| Crystal | Symmetry | Functional | Cell volume per atom [Å^3/atom] |
|---|---|---|---|
| Zr2TaN3 | I4/mmm | r2SCAN meta-GGA | 12 |